Simulation summary

compound & system & functional & remark & result \\
\hline
amorphous SiO2 with 2.1 OSiMe3 and 2.1 OH per nm² & etch step (*O)3Si(OSi(CH3)3) + HCl(g) → (*O)2SiCl(OSi(CH3)3) + *OH (HCl breaking the Si-O back bond), at the Si that starts bonded to O at 1.59, O at 1.61, O at 1.65 and O at 1.65 Å, whose 1.65 Å bond breaks, 1.45 nm² cell & r2SCAN+rVV10 & one patch of a glass that a learned potential made; one site of one small amorphous model & theoretical gap of the thin slab with its surface states (before the step) 5.60 eV; theoretical gap of the thin slab with its surface states (at the transition state) 5.10 eV; theoretical gap of the thin slab with its surface states (with the products adsorbed) 5.58 eV \\
amorphous Si₃N₄ surface terminated with 4.3 NH₂ and 4.3 NH per nm² & etch step (*N)3SiF + HF(g) → (*N)2SiF2 + *NH (HF breaking the Si-N back bond, with a neighbouring group of the surface as the proton's relay), site: Si, initial bonds: F 1.61 Å, N 1.74 Å, N 1.74 Å, N 1.75 Å, bond broken: 1.74 Å, cell area: 1.16 nm² & HSE06-D3(BJ)//r2SCAN+rVV10 & its edge-sharing tetrahedra may be unusually reactive; one patch of a glass that a learned potential made; one site of one small amorphous model; the surface is metastable, as it has a lower form & theoretical gap of the thin slab with its surface states (with the products adsorbed) 4.71 eV \\
silicon (100) surface in the 2×1 reconstruction with one chlorine atom at each end of every dimer & etch step (*Si)2(*SiCl)Si• + SF6(g) → (*Si)2(*SiCl)SiF + SF5(g) (the dangling bond taking F from SF6), periodic slab with a lateral area of 1.18 nm² & HSE06-D3(BJ)//r2SCAN+rVV10 & its k-points omit Γ, so the gap may be too wide & theoretical gap of the thin slab with its surface states (before the step) 1.48 eV; highest occupied level of the slab (before the step, relative to vacuum) -6.32 eV; lowest unoccupied level of the slab (before the step, relative to vacuum) -4.84 eV; theoretical gap of the thin slab with its surface states (at the transition state) 1.03 eV; theoretical gap of the thin slab with its surface states (after the step, with any gaseous product gone) 1.95 eV; highest occupied level of the slab (after the step, with any gaseous product gone, relative to vacuum) -6.61 eV \\